We ran HSE06 on r2SCAN geometries on an O atom (bonded to 2 Ga and 2 Zn; to 2 Ga and 1 Zn without the defect; 3.54 Å from the defect) at an O vacancy (charge 0; the missing O was bonded to 2 In, 1 Ga and 1 Zn; nearest metals Zn at 1.8 Å, In at 1.9 Å, In at 2.7 Å, Ga at 3.3 Å and Ga at 3.5 Å) in amorphous InGaZnO4 cooled from the melt at 270 K/ps (remark: such values missed their lab check; a learned potential made the glass; includes a lasting rearrangement of the glass) and found that its ¹⁷O quadrupole coupling C_Q (eQV_zz/h) is 3.51 MHz.